Calculated properties

At the optB88-vdW level, InSb₂Se₄ (Cm, no. 8) (Cm order) (remark: doubtful: it includes the strain energy of another functional's geometry) shows an energy relative to the C2/m ordering with 40% unlike pairs of 4.042 meV atom⁻¹.